Simulation summary

Fddd RuGa₂ (001)/P3̄m1 La₂O₂S (0001) stack by r2SCAN+rVV10 => ideal work of separation 0.947 J/m^2, shortest nearest-neighbour distance across the interface 2.14 angstrom, interface dipole (ID) 1.53 eV
P-3m1 MgO2H2(0001) on F-43m SiC(110), fit 3 by r2SCAN+rVV10 => ideal work of separation 0.693 J/m^2, shortest nearest-neighbour distance across the interface 1.78 angstrom, interface dipole (ID) -2.61 eV
Fe(110) on N-ended MoN(11−20) (δ-MoN structure) by r2SCAN+rVV10 => ideal work of separation 2.80 J/m^2, work of adhesion (capped at twice the metal surface energy) 2.80 J/m^2, wetting angle 90.8 deg, separation between the metal and substrate slabs 0.913 angstrom
C2/m CuAl(11-2) on Fm-3m NaBr(100) by r2SCAN+rVV10 (remark: this method failed a lab check: work of separation) => ideal work of separation 0.411 J/m^2
Fm-3m MgO(100) on P63/mmc K3P(0001) by r2SCAN+rVV10 => ideal work of separation 0.254 J/m^2, shortest nearest-neighbour distance across the interface 2.87 angstrom
Fm-3m Au(111) on Pm-3m YZn(110), fit 3 by r2SCAN+rVV10 => ideal work of separation 2.99 J/m^2, shortest nearest-neighbour distance across the interface 2.54 angstrom, contact potential 1.48 eV
Fm3̄m Au (111)/F4̄3m BeS (110) stack by r2SCAN+rVV10 (remark: this method failed a lab check: work of separation) => ideal work of separation 0.473 J/m^2
Pm3̄m PrMg (100)/C2/m As₂Te₃ (100) stack by r2SCAN+rVV10 (remark: this method failed a lab check: work of separation) => ideal work of separation 3.06 J/m^2
Fm-3m BaS(100) on F-43m ScAuSn(110), fit 2 by r2SCAN+rVV10 => ideal work of separation 0.939 J/m^2, shortest nearest-neighbour distance across the interface 2.63 angstrom, interface dipole (ID) -2.27 eV
Fm-3m Na2Te(111) on Fm-3m PbTe(111) by r2SCAN+rVV10 => ideal work of separation 0.451 J/m^2, shortest nearest-neighbour distance across the interface 3.05 angstrom, interface dipole (ID) -0.643 eV
P6₃/mmc Ti (0001)/P3̄1m BaSb₂O₆ (101̄1) stack by r2SCAN+rVV10 (remark: this method failed a lab check: work of separation) => ideal work of separation 5.75 J/m^2
Pm3̄m RbCaF₃ (100)/P4/nmm LaCuOS (001) stack by r2SCAN+rVV10 => ideal work of separation 0.622 J/m^2, shortest nearest-neighbour distance across the interface 2.06 angstrom, interface dipole (ID) -1.55 eV
Pm-3m ScPt3(100) on Fm-3m SrO(100) by r2SCAN+rVV10 (remark: this method failed a lab check: work of separation) => ideal work of separation 1.06 J/m^2
Pnma LaInO₃ (001)/P6₃22 CaTa₄O₁₁ (101̄2) stack by r2SCAN+rVV10 => ideal work of separation 1.92 J/m^2, shortest nearest-neighbour distance across the interface 1.98 angstrom, interface dipole (ID) -1.04 eV
P4₂/nmc HfO₂ (100)/Ia3̄ Lu₂O₃ (110) stack by r2SCAN+rVV10 => ideal work of separation 3.47 J/m^2, shortest nearest-neighbour distance across the interface 2.07 angstrom, interface dipole (ID) 0.899 eV
C2/m NbAs2(20-1) on P4/nmm LiOH(001) by r2SCAN+rVV10 (remark: this method failed a lab check: work of separation) => ideal work of separation 0.350 J/m^2